Calculated properties

Crystal; Symmetry; Method; Cell volume per atom [Å³/atom]
V6CuAg3; Amm2; PET-OMat-S (machine-learned potential); 14.7
wurtzite GaSb; P63mc; r2SCAN meta-GGA; 28.8
CdHg2Te3; F222; PET-MAD-S 1.6 (machine-learned potential); 28.4
Zr2Ni2Li; P4/mbm; SevenNet-l3i5 (machine-learned potential); 16.7